Calculated properties

Q: What does r2SCAN+rVV10 give for amorphous Ge39Sb12Se27S22 (remark: a learned potential made the glass)?
A: The ion-clamped dielectric constant is 11.1 and the zero-frequency dielectric constant is 23.5.

Q: What does r2SCAN+rVV10 give for amorphous As23Ge11Se66 (remark: a learned potential made the glass)?
A: The ion-clamped dielectric constant is 7.39 and the zero-frequency dielectric constant is 11.4.

Task: estimate the r2SCAN+rVV10 result for amorphous GeAsSe (atomic ratio Ge:As:Se = 35:28:37) (remark: a learned potential made the glass).
Answer: ion-clamped dielectric constant 12.3 and zero-frequency dielectric constant 20.4

Q: What does r2SCAN+rVV10 give for amorphous Zr14Te19.3O66.7 (remark: a learned potential made the glass)?
A: The ion-clamped dielectric constant is 4.33 and the zero-frequency dielectric constant is 18.1.

Task: estimate the r2SCAN+rVV10 result for amorphous Hf–Al–O–N (27.2 at.% Hf, 11.1 at.% Al, 43.2 at.% O and 18.5 at.% N) (remark: a learned potential made the glass).
Answer: ion-clamped dielectric constant 4.93 and zero-frequency dielectric constant 20.9

Task: estimate the r2SCAN+rVV10 result for amorphous Sn24.5Si5.6Zn4.9O65 (remark: a learned potential made the glass).
Answer: ion-clamped dielectric constant 3.92 and zero-frequency dielectric constant 12.2

Task: estimate the r2SCAN+rVV10 result for amorphous Hf54Al46 oxynitride with 50% N (remark: a learned potential made the glass).
Answer: ion-clamped dielectric constant 4.97 and zero-frequency dielectric constant 18.8

Q: What does r2SCAN+rVV10 give for amorphous Y14.7Zr13.6Hf7.5O64.2 (remark: a learned potential made the glass)?
A: The ion-clamped dielectric constant is 4.27 and the zero-frequency dielectric constant is 20.5.

Task: estimate the r2SCAN+rVV10 result for amorphous Zr17.2Ti11.3Bi5.8O65.7 (remark: a learned potential made the glass).
Answer: ion-clamped dielectric constant 5.12 and zero-frequency dielectric constant 29.8

Task: estimate the r2SCAN+rVV10 result for amorphous In37.4Zn3.3O59.3 (remark: a learned potential made the glass).
Answer: ion-clamped dielectric constant 4.58 and zero-frequency dielectric constant 16.9

Task: estimate the r2SCAN+rVV10 result for amorphous SiC:H (31 at.% Si, 35 at.% C and 34 at.% H, 2.326 g/cm3) (remark: a learned potential made the glass).
Answer: ion-clamped dielectric constant 5.63 and zero-frequency dielectric constant 8.24

Q: What does r2SCAN+rVV10 give for amorphous Si3Te5Se2 (remark: a learned potential made the glass)?
A: The ion-clamped dielectric constant is 7.89 and the zero-frequency dielectric constant is 11.1.